Compound	Symmetry	Case	Theory	Remark	Result
zircon (ZrSiO$_{4}$)	-	Y$_\text{Zr}$, charge 0, spin 1/2, about C1 symmetry, nucleus: O with 1 Si at 1.66 Å and 2 Zr at 2.13 to 2.83 Å, with the most spin	HSE06	the defect's images may have set the spin's place	principal ¹⁷O hyperfine value (smallest in size) 34.9 MHz; principal ¹⁷O hyperfine value (middle in size) 35.9 MHz; principal ¹⁷O hyperfine value (largest in size) -236 MHz; core-polarization part of the isotropic ¹⁷O hyperfine coupling 76.4 MHz
a-HfO$_{2}$ with F coverage of 6.7 nm⁻²	-	C atom (bonded to 2 H, C and Al, and to Hf of the surface) of intact adsorbed AlEt3, adsorbate coverage of 0.84 per nm²	PBEsol ΔSCF on r²SCAN+rVV10 geometries	its lab check passed, but had no case like this; one small patch, and a learned potential made the glass; the surface is metastable, as it has a lower form	core-level C 1s binding energy (from the vacuum level of the adsorbate-free surface, calibrated to one measured line) 289.26 eV
cubic dysprosium oxide	-	Pt$_\text{i}$, best-case growth conditions for incorporation, μ_Pt = 0 eV with the elemental standard state as zero	r²SCAN with HSE06 band edges	a lower state may be missing; an unsure finite-size correction; the guest's 4f shell is frozen; not checked against measurements	formation energy with Fermi level at valence band top (charge +4) -3.97 eV; formation energy with Fermi level at valence band top (charge +3) -2.55 eV
alpha-alumina	No. 167	Sb$_\text{Al}$, defect charge -2, Sb relaxes away from the ideal site	r²SCAN + T-matrix	not checked against measurements; the defect's scattering is probably a little low; a charged defect's resonance can depend on the cell's size; the change in the bonds probably reaches beyond the atoms calculated	lowest resonant phonon-scattering frequency (sharp or broad, from the scattering phase shifts) 4.0 THz
amorphous indium-gallium oxide (1:2 In:Ga)	-	O atom (neighbours In at 2.08 Å (which has 5 O), In at 2.09 Å (5 O), In at 2.15 Å (5 O)), defect-free, melt-quenched sample 3, broadened by 1 eV, energy scale aligned to the experimental peak of ZnO	r²SCAN with half a core hole	such values missed their lab check; a learned potential made the glass	peak energy of the O K-edge absorption (5th of 5 peaks) 543.8 eV
additional zinc atom in the amorphous Y$_{2}$O$_{3}$ matrix	-	charge +2 e, most stable site in each amorphous cell, cell-averaged	r2SCAN	a learned potential made the glass	Bader charge of Zn 1.23 e; net spin moment 0.0 μB
amorphous 2:1:2 indium-gallium-zinc oxide	-	O atom (bonded to 4 Zn; 3.47 Å from the defect) at an O vacancy holding one H (charge -1; as H on metal; the missing O was bonded to 1 Ga and 3 Zn; nearest metals Zn at 1.7 Å, Ga at 2.1 Å, Zn at 2.5 Å, Zn at 2.8 Å and In at 2.8 Å)	r2SCAN	such values missed their lab check; a learned potential made the glass; it may ionize in a larger cell; metals trap two of the electrons, and in HSE06 such forms are almost never as stable as charge +1	quadrupole coupling C_Q of ¹⁷O 2.23 MHz; field-gradient asymmetry η 0.68
CH3Br adsorbed on W(110)	-	-	RPBE//rev-vdW-DF2	the same calculation in rev-vdW-DF2 missed its lab check	adsorption energy (negative if bound) -0.18 eV; formation energy (against CH4(g), HBr(g) and H2(g)) 0.66 eV
(0001) face of 4H-SiC with each surface silicon capped by a single hydrogen atom	-	band of the bend of SiH bonded to three C (8 modes per cell) at the reacting site after the step Si-H* + Hf(NMe2)4 → Si-Hf(NMe2)3* + HNMe2, cell covering 1.0 square nanometres	r²SCAN+rVV10	the product may have lower forms; less sure, as it couples to atoms that were held	harmonic wavenumber (intensity-weighted mean) 781 cm-1; harmonic wavenumber with D in place of H 588 cm-1
ZnTe (F-43m) with Na on 6.25% of the Zn sites (1.1×10²¹ cm⁻³)	-	periodic array of neutral dopants, at the undoped r2SCAN+rVV10 lattice, no spin-orbit coupling	HSE06 on r²SCAN geometries	this method missed its lab check	calculated change in the band gap (undoped host with as many holes in jellium) -0.010 eV; rise of the absorption edge (undoped host with as many holes in jellium) 0.460 eV; optical effective mass (undoped host with as many holes in jellium) 0.533 m_e; unscreened plasma energy (undoped host with as many holes in jellium) 1.70 eV
amorphous HfO$_{2}$ on an amorphous In$_{3}$GaZn$_{2}$O$_{8}$ substrate	-	O vacancy (charge 0; 0.5 Å into the amorphous In3GaZn2O8 from the interface; nearest its centre are Ga at 1.4 Å, Zn at 1.6 Å and Hf at 2.1 Å) in a stack	PBEsol on HSE06 geometries	atoms' shifts narrowly missed their lab check; one small model of the interface	initial-state Zn 2p binding-energy shift caused by the defect (one atom 3.7 Å from the defect's centre) 0.03 eV; initial-state O 1s binding-energy shift caused by the defect (one atom 3.7 Å from the defect's centre) 0.00 eV; initial-state Hf 4f binding-energy shift caused by the defect (one atom 3.7 Å from the defect's centre) -0.01 eV; initial-state Hf 4f binding-energy shift caused by the defect (one atom 3.9 Å from the defect's centre) 0.00 eV; initial-state O 1s binding-energy shift caused by the defect (one atom 3.9 Å from the defect's centre) -0.05 eV
A-type lanthanum oxide	-	Bi$_\text{La}$, spin state with total moment 1 μB for defect charge +1 and 0 μB for defect charge 0	HISS + one-dimensional multiphonon theory with HSE06 coupling	one charge is never the lowest (negative U); the host also self-traps holes; from an extrapolated curve; near or past the s-wave limit, so it only shows fast capture; such values missed their lab check badly, and real capture can be far faster	direct multiphonon capture cross-section at 300 K (hole capture at charge 0) 1.3e-14 cm²
BPSG dielectric containing three boron and two phosphorus atoms per 14 silicon atoms (represented by Si$_{28}$B$_{6}$P$_{4}$O$_{75}$)	-	reaction P-O + CH3OH → P-OCH3 + H-O of one molecule with one P-O bond, breaking one 1.57 Å bond picked to give a low-energy product, where the target P has 4 bonds to O and the outgoing O has 1 to P and 1 to Si, meeting at 151°	PBE0-D3(BJ) on r²SCAN+rVV10 geometries	not checked against measurements; the glass is a bond-switching model	energy of the molecule beside the bond before it reacts (relative to the free gas and the empty glass) -0.56 eV
amorphous 3:2:1 indium-gallium-zinc oxide	-	Ga atom (bonded to 4 O; 3.03 Å from the defect) at an O vacancy holding two H (charge 0; as two H on metals; the missing O was bonded to 1 In, 1 Ga and 1 Zn; nearest metals Ga at 1.8 Å, Zn at 1.9 Å, In at 2.2 Å, Ga at 3.2 Å and Ga at 3.5 Å)	r2SCAN	not checked against measurements; a learned potential made the glass; with the core hole its sign may differ	initial-state Ga 1s binding-energy shift (relative to its element's mean in the defect-free film) 0.25 eV; initial-state Ga 1s binding-energy shift (relative to the same atom without the defect) 0.29 eV
gaseous LaPhCl2	-	name: dichloro(phenyl)lanthanum	binary-encounter-Bethe (BEB) theory on Hartree-Fock orbitals with an ωB97M-V threshold	not checked against measurements	peak total electron-impact ionization cross section 23.8 Å²; electron energy at the peak of the ionization cross section 70 eV
ZrO$_{2}$ (polar orthorhombic Pca2₁) doped with Ho on 18.8% of the cation sublattice and charge-balanced by vacancies on 4.69% of O sites	-	0 GPa, Zr$_{26}$Ho$_{6}$O$_{61}$ quasirandom supercell, single configuration	r²SCAN+rVV10	the polar phase is strongly distorted; a more distorted form of the stress-free polar phase is lower	mean Born effective charge of Ho 3.92 e; mean Born effective charge of Zr 5.29 e; mean Born effective charge of O -2.64 e